Computed values

We ran r2SCAN on C6H22Br4N2Sn in P-1, triclinic (at p = 1 GPa) and found that its hole mass (harmonic mean over directions) is 2.524 m_e.
When Al8As3Sb5 in R3m, rhombohedral is calculated with MACE-MPA-0 (machine-learned potential), the bulk modulus is 58 GPa.